LiAg3Pd2H4 (space group No. 38); PBEsol (remark: doubtful: it includes the strain energy of another functional's geometry); mixing enthalpy with respect to I4/mmm Li2PdH2 and I4/mmm Ag2PdH2 -11.50 meV/atom